Formula  Space group  Case  measured  Functional  Remark  Result
FeTi₂S₂Se₂  C2/m, No. 12  -  -  DFT-PBEsol  without LO-TO splitting  maximum zone-center phonon frequency (no LO-TO splitting) 360 cm^-1
2-manganese tetraphosphide  -  Fe_Mn, 25% Fe-doped  -  DFT-PBE  -  net spin magnetization integrated over the cell 0.936 Bohr magnetons; maximum local spin moment 0.639 Bohr magnetons
Si₃CGe₂(11-20) surface  P3m1, No. 156  t_film = 9.1 Å  -  DFT-PBEsol  -  DOS within ~0.2 eV of EF 0.166 states/eV per atom
zincblende gallium phosphide(110) surface  F-43m, No. 216  t_film = 15.4 Å  bulk GaP (F-43m): band gap 2.26 eV (approximate)  HSE06@PBE  -  calculated energy gap 1.75 eV